Calculations on La3Au2Ga4 (C2/m) with DFT (r2SCAN) yield an unscreened Drude plasma energy of 2.45 eV, a lowest bare plasma energy over all polarisations of 2.15 eV, a lowest plasmon excitation energy of 12.62 eV, a plasmonic FOM (−Re ε/Im ε) at 633 nm of 0.13, a solar absorptance of an opaque sample of 44 % and a luminous transmittance of a 10 nm thick film of 25 %. Calculations on Ti3TaRh4 (Pmma, no. 51) with DFT (r2SCAN) yield an interband ε_2 at 3 eV of 19 and an interband ε_2 at 5 eV of 13. Calculations on Ti4Ga5Al (P4/m, no. 83) with DFT (r2SCAN) yield a formation energy of -0.51 eV per atom. Calculations on MnNi4Pt4 (I4/mmm) with DFT (r2SCAN) yield an ε_1 at 633 nm of -10 and an imaginary part of the dielectric function at 633 nm of 23. Calculations on La6In5Sn (Immm, no. 71) with DFT (r2SCAN) yield a ρλ figure of merit along the worst transport axis of 42.2 ×10⁻¹⁶ Ω m². With r2SCAN+rVV10, we obtain for Ba3LaInS6 (R-3c, no. 167) a modulus of rigidity (G) of 30.0 GPa, an elastic modulus of 75.8 GPa, a ν of 0.26, a ρ of 4.73 g/cm3, a bulk modulus (K) of 52.7 GPa and an elastic anisotropy index Aᵁ of 0.16. With r2SCAN+rVV10, we obtain for C4HF3N2O (P21/c, no. 14) a formation energy of -0.65 eV per atom. With r2SCAN+rVV10, we obtain for C28H14I2N4S12 (P-1, no. 2) a spin contribution to the total magnetic moment with SOC of 0.94 μB per formula unit. With DFT (r2SCAN), we obtain for Cu2Ag2Au3 (Cmmm) a d_NN(Cu–Au) of 2.69 Å and a smallest silver–silver separation d_min of 2.80 Å. With DFT (r2SCAN), we obtain for ZnGaAl2 (P63/mmc, no. 194) an unscreened Drude plasma energy of 9.97 eV, a lowest bare plasma energy over all polarisations of 9.60 eV, a lowest plasmon excitation energy of 14.89 eV, a plasmonic FOM (−Re ε/Im ε) at 633 nm of 2.1, a solar absorptance of an opaque sample of 10 % and a luminous transmittance of a 10 nm thick film of 8 %. With DFT (r2SCAN), we obtain for ZnGa5Al2 (P-1, no. 2) a V/N of 16.8 A^3/atom. With r2SCAN+U, we obtain for TaMoO4 (I41md, no. 109) an effective density of states in the valence band at 300 K of 2.2e+20 per cm³, a splitting between the top valence band and the next same-spin band of 0.00 eV and an absolute VBM↑–VBM↓ separation of 0.47 eV.